formula	space group	theory	ΔHf [eV per atom]
rhombohedral Cs2LiInBr6	R-3m	r2SCAN+rVV10	-1.6
Y2PtSi3	Imm2	DFT (r2SCAN)	-1.0
hexagonal InSn3	P-6m2	DFT (r2SCAN)	0.2
YAg2Al2	P4/nmm	DFT (r2SCAN)	-0.3
monoclinic K3Li2AuF9	C2/m	DFT (r2SCAN)	-2.4
rhombohedral ScZrB24	R-3m	DFT (r2SCAN)	-0.2
Cu3OF5	P-1	DFT (r2SCAN)	-1.5
rhombohedral CdHf(BO3)2	R-3	DFT (r2SCAN)	-2.7
tetragonal Ti2NiPt2CuZn2	P-4m2	DFT (r2SCAN)	-0.6
hexagonal La3IrSn3Ge2	P-62m	DFT (r2SCAN)	-0.8
orthorhombic SrAu2In2	Pnma	DFT (r2SCAN)	-0.6
rhombohedral ZrCr3	R-3m	DFT (r2SCAN)	0.2
Sr2Ca2Mn3FeO12	Pm	r2SCAN+U	-2.4
monoclinic AuSbS3	P2_1/c	r2SCAN+rVV10	-0.1
monoclinic Ca2ScWO6	C2/m	r2SCAN+U	-3.2
Sc2GaAs	Cmcm	DFT (r2SCAN)	-1.1
monoclinic C2H6CdCl2N10	P2_1/c	r2SCAN+rVV10	-0.2
monoclinic CsAmW2O8	C2/c	DFT (r2SCAN)	-2.6
Sr3Zn3Ga2	Cmcm	DFT (r2SCAN)	-0.4
Tm3Ru4Ge13	Pm-3n	DFT (r2SCAN)	-0.4
PuAu2Si2	I4/mmm	DFT (r2SCAN)	-0.5
PbTaNbO6	P-31c	DFT (r2SCAN)	-2.7
monoclinic NiRhIr	C2/m	DFT (r2SCAN)	0.0
monoclinic Rb3YAc2Se6	C2/m	r2SCAN+rVV10	-2.1